DFT results

4H-SiC, point defect Ta_C, 4H phase, Ta displaced from the quasi-cubic C site into an interstitial-vacancy-like geometry, +3 charge state, 1×10²⁰ defects per cm³, without phonon-electron scattering, isotropic average by r2SCAN + T-matrix and Boltzmann transport (remark: this method missed its lab check on dopants that give free carriers; the defect's scattering is probably a little low) -> κL (300 K, defect IFC perturbation only) 167 W/(m·K)
InAs, point defect Sn_As, charge state +1, 2 unpaired electrons, free-carrier scattering neglected, defect concentration 1 × 10²⁰ cm⁻³ by r2SCAN + T-matrix and Boltzmann transport (remark: this method missed its lab check on dopants that give free carriers; the defect's scattering is probably a little low; leaves out scattering by the defect's spin or reorientation; rough, as its electronic state depends on the k-points; the host's gap nearly or wholly closes in this functional; sensitive to a small gap between the defect's levels) -> κL (300 K, defect IFC perturbation only) 12.6 W/(m·K)